formula & symmetry & system & theory & specific surface energy [J/m2] \\
\hline
TaNi$_2$Be intermetallic & P6$_3$/mmc & (11-20)-oriented surface, without spin polarization & PBEsol & 2.78 \\